At the HSE06-D3(BJ)//r2SCAN+rVV10 level, the etch step (*Si)2(*SiH)Si(NH2) + HF(g) → (*Si)2SiF(NH2) + *SiH2 (HF breaking the Si-Si dimer bond) on (2×1)-reconstructed Si(100) surface with each dimer atom capped by a single H (1.18 nm² cell) (remark: not checked against measurements) shows a reactant adsorption energy (negative if bound) of -0.53 eV and a ΔE (separated reactants → product) of -1.35 eV.